Calculated properties

Calculations on monoclinic CrSbS4 in C2/m with r2SCAN with spin–orbit coupling yield a magnetic anisotropy constant of 0.0046 MJ/m³ and a magnetic anisotropy energy of 0.0036 meV per magnetic atom.